| compound | symmetry | case | functional | remark | result |
|---|---|---|---|---|---|
| SiO2(101) (α-cristobalite, 4.9 NH2 nm⁻²) | - | O atom (in O2; bonded to O; accepting an H bond from N) of reacted O3 (split into H2NO (with NH2 from the slab, with no bond to the surface) and O2 (on Si)), adsorbed at a surface density of 0.61 × 10¹⁴ per cm² | PBEsol ΔSCF on r²SCAN+rVV10 geometries | its lab check passed, but had no case like this; one of several forms of this termination; the surface is metastable, as it has a lower form; other products may be lower; less sure, as electrons probably drifted into a level that the hole pulls down | O 1s core ionization energy (relative to the vacuum level of the surface with no adsorbate, calibrated using one experimental peak) 536.79 eV; O 1s core-level shift with respect to the substrate line 0.44 eV |
| AlSb | F-43m, #216 | Sb-site O in the core of the 90° Sb-core Shockley partial, Burgers vector 1/6⟨112⟩, line along ⟨110⟩, glide plane (111), core structure: glide set, with the double-period reconstruction, one defect per 17.5 Å of line | DFT (r2SCAN) | this method missed its lab check in Si; includes the potential of a charged line, which depends on the cell | binding energy to the dislocation (positive = attractive) at a Fermi level 0.31 eV above the VBM 1.96 eV; binding energy to the dislocation (positive = attractive) at a Fermi level 0.77 eV above the VBM 2.40 eV |
| the reaction SiH3Cl* → SiH3* + Cl* on Si-terminated MnP-type RhSi(011) (axes b < a < c) precovered with 10.1 F per nm² | - | 1.58 nm² cell | harmonic transition-state theory on r²SCAN+rVV10//rev-vdW-DF2 | the same calculation in rev-vdW-DF2 missed its lab check on clean surfaces' barriers; the surface itself rearranges; the layer rearranges into a lower form than its reference; an adsorbed state may be short-lived; the layer has a lower arrangement that the search missed; the barrier may be too high, as the path starts above the reactants' lowest state; counts from the reactant's rearranged layer; the top may be too high, as its layer is in a higher form than the reactant's; may include a further rebuilding of the surface; a lower path, on which other bonds change too, may exist; DFT didn't follow the whole path | log10 k_fwd (s⁻¹) at 200 °C -23.7; log10 k_fwd (s⁻¹) at 300 °C -17.4; log10 k_fwd (s⁻¹) at 400 °C -13.0 |
| Ge(100)-(2×1), with one H on each dimer atom | - | etch step (*Ge)2(*GeH)Ge• + Cl2(g) → (*Ge)2(*GeH)GeCl + Cl(g) (the dangling bond taking Cl from Cl2), 1.28 nm² cell | RPBE//r²SCAN+rVV10 | not checked against measurements; without the halogen atom's spin-orbit coupling | ΔE_ads prior to reaction (< 0 when bound) 0.04 eV |
| monoclinic HfO2 | P2_1/c, #14 | Sn_Hf–Sn_Hf center, energetically preferred configuration in each charge state | hybrid DFT (HSE06) | not checked against measurements | (0/+1) level relative to the valence band maximum 0.22 eV; pressure coefficient of the (+1/0) transition level relative to the valence band maximum -6 meV/GPa; pressure derivative of the (+1/0) level depth below the conduction-band minimum 6 meV/GPa |
| amorphous In-Ga-Zn-O (In:Ga:Zn = 3:2:1) | - | O atom (bonded to 3 In and 1 Ga; 2.84 Å from the defect) at an O vacancy holding two H (charge 0; as two H on metals; the missing O was bonded to 3 In and 1 Ga; nearest metals In at 2.1 Å, Ga at 2.2 Å, In at 2.4 Å, In at 2.4 Å and Ga at 3.7 Å) | DFT (r2SCAN) | such values missed their lab check; a learned potential made the glass; the sign means little, as η is near 1 | NQCC C_Q for ¹⁷O -1.90 MHz; asymmetry parameter η of the electric field gradient tensor 0.95 |
| gas-phase reaction Co(tmeda)Cl2 + CH3 → Co(CH3N(CH2)CH2CH2N(CH3)CH3)Cl2 + CH4 | - | tmeda: tetramethylethylenediamine | PBE0-D3(BJ)//ωB97X-D3(BJ) | the same calculation in ωB97M-V missed its lab check on transition metals' reaction enthalpies; spin-contaminated | reaction enthalpy ΔHr (298 K) -78.5 kJ mol⁻¹ |
| monolayer of WSe2 | - | one impact of a neutral 25 eV Ar atom, incident along the normal, aimed at a point 0.1 Å from the highest W atom, on a line that passes 1.84 Å from Se at the top and 1.87 Å from Se at the top, slab at 0 K | r²SCAN molecular dynamics | not checked against measurements; one trajectory, not a mean | kinetic energy Ek of Ar after scattering from the surface 6.00 eV; E_out/Ein for reflected Ar 24.0 %; angle of emergence of the backscattered Ar from the normal 3 °; angular deflection of the scattered argon from its initial direction 177 ° |